First-principles data

* cerium bismuth telluride CeBiTe [P4/nmm], -4.5% biaxial strain in the (100) plane, other dimensions held: DFT-r2SCAN (remark: doubtful: the cells may be in different spin or electronic states, so their differences needn't come from the stated change) N(E) within ~0.2 eV of EF 1.738 states/eV per atom, spin polarization near the Fermi level 86.74 %, largest single-site spin moment (m_max) 0.780 μ_B
* Hf₂Sn intermetallic [I4/mmm], +3% biaxial strain in the (001) plane: DFT-r2SCAN (remark: doubtful: the average over energy may be far from the value at the Fermi level itself, and can even change the other way) N(E) within ~0.2 eV of EF 0.471 states/eV per atom
* TiS (titanium monosulfide) [P-6m2], at 4 GPa: DFT-PBEsol N(E) within ~0.2 eV of EF 0.176 states/eV per atom, average Fermi velocity 2.276 10⁵ m/s
* WCo5 [Cmmm], +2.4% biaxial strain in the (001) plane, other dimensions held: DFT-PBEsol N(E) within ~0.2 eV of EF 1.242 states/eV per atom, spin polarization near the Fermi level -36.60 %, largest single-site spin moment (m_max) 1.243 μ_B, E_strained − E_unstrained 19.68 meV per atom, mean in-plane stress σ∥ (positive = tensile) 11.62 GPa
* L12 TiIr₃ [Pm-3m], at 4 GPa: TPSS N(E) within ~0.2 eV of EF 0.672 states/eV per atom, average Fermi velocity 4.809 10⁵ m/s
* calcium nickel nitride Ca₂NiN₂ [C2/m], -1% uniaxial strain along [010]: DFT-r2SCAN N(E) within ~0.2 eV of EF 0.253 states/eV per atom
* CoLi₇ intermetallic [Fm-3m]: DFT-r2SCAN (remark: not the ground state) N(E) within ~0.2 eV of EF 0.401 states/eV per atom, spin polarization near the Fermi level -6.54 %, largest single-site spin moment (m_max) 2.043 μ_B
* ReFe₂Al intermetallic [F-43m], on the lattice of MnFe2Al: r2SCAN+SOC N(E) within ~0.2 eV of EF 0.912 states/eV per atom, largest single-site spin moment (m_max) 2.478 μ_B, largest orbital moment magnitude on any atom 0.105 μ_B
* CoNi3Pd4 [R3m]: DFT-PBEsol N(E) within ~0.2 eV of EF 1.437 states/eV per atom, spin polarization near the Fermi level -70.67 %, largest single-site spin moment (m_max) 1.941 μ_B
* D019 MoIr₃: revTPSS N(E) within ~0.2 eV of EF 0.587 states/eV per atom
* PdCu intermetallic [R-3m], at 9 GPa: r2SCAN-L N(E) within ~0.2 eV of EF 0.447 states/eV per atom, average Fermi velocity 6.491 10⁵ m/s
* Sr2RuS4 [I4/mmm]: DFT-r2SCAN N(E) within ~0.2 eV of EF 0.643 states/eV per atom
* Y₄FeRuCo₂ intermetallic [Pm], +0.75% biaxial strain in the (010) plane: DFT-HSE06 (remark: doubtful: the cell isn't fully relaxed) N(E) within ~0.2 eV of EF 0.629 states/eV per atom, spin polarization near the Fermi level -13.70 %, largest single-site spin moment (m_max) 3.059 μ_B, E_strained − E_unstrained -3.356 meV per atom, mean in-plane stress σ∥ (positive = tensile) 0.164 GPa
* Hf₂NbGa intermetallic [Cmcm], on the lattice of Hf2NbAl: DFT-r2SCAN N(E) within ~0.2 eV of EF 0.805 states/eV per atom, Voigt–Reuss–Hill shear modulus 49.36 GPa, Young's modulus (Voigt–Reuss–Hill average) 130.3 GPa, Poisson's ratio (Hill) 0.319, polycrystalline longitudinal sound velocity 4.079 km/s, transverse wave speed cT in a polycrystalline solid 2.101 km/s
* Nb₂MnFeIr₂Al₂ [P-4m2], +1.5% biaxial strain in the (001) plane: PBEsol+SOC N(E) within ~0.2 eV of EF 0.298 states/eV per atom, largest single-site spin moment (m_max) 1.220 μ_B, largest orbital moment magnitude on any atom 0.013 μ_B
* 1T-niobium ditelluride: DFT-r2SCAN N(E) within ~0.2 eV of EF 0.617 states/eV per atom, average Fermi velocity 4.637 10⁵ m/s